{"formula": "CeTa4O12", "sg": "I4/mmm", "xc": "r²SCAN", "hole effective mass in the ab plane [m0]": 3.4, "effective mass of holes in the c direction [m0]": 5.6}
{"formula": "Cs2PdBi2", "sg": "Cmcm", "xc": "r²SCAN+rVV10", "effective mass of holes in the c direction [m0]": 0.89, "a-axis hole effective mass [m0]": 2.3, "hole mass along the b-axis [m0]": 3.8}
{"formula": "HgIn4Br4", "sg": "C2/m", "xc": "r²SCAN+rVV10", "hole mass along the b-axis [m0]": 0.62, "hole eff. mass (11° from bc-plane normal) [m0]": 0.68, "hole mass 11° off the c-axis [m0]": 1.7}
{"formula": "Ag2ZnSiSe4", "sg": "I-4", "xc": "r²SCAN", "hole effective mass in the ab plane [m0]": 1.0, "effective mass of holes in the c direction [m0]": 1.4}
{"formula": "Ga2Sn2S5", "sg": "Pna21", "xc": "r²SCAN", "effective mass of holes in the c direction [m0]": 0.30, "a-axis hole effective mass [m0]": 1.8, "hole mass along the b-axis [m0]": 2.6}
{"formula": "FeSc7Br12", "sg": "R-3", "xc": "r²SCAN+rVV10", "hole effective mass in the ab plane [m0]": 4.3, "effective mass of holes in the c direction [m0]": 2.1}
{"formula": "Na6AmO6", "sg": "R-3", "xc": "r²SCAN", "hole effective mass in the ab plane [m0]": 24, "effective mass of holes in the c direction [m0]": 28}
{"formula": "O3-type potassium chromite", "xc": "r²SCAN+U", "hole effective mass in the ab plane [m0]": 5.9, "effective mass of holes in the c direction [m0]": 13}